{"compound": "PdCoGe", "space_group": "P4/nmm, #129", "method": "r²SCAN", "net moment [μB per atom]": 0.3}
{"compound": "Co2NiGa3", "space_group": "P-3m1, #164", "method": "r²SCAN", "remark": "doubtful", "shear modulus (Hill average) [GPa]": 82.06, "Young's modulus (Hill average) [GPa]": 213.1, "elastic constant C11 [GPa]": 306.8, "elastic constant C12 [GPa]": 123.9, "elastic constant C13 [GPa]": 99.85, "elastic constant C33 [GPa]": 326.1}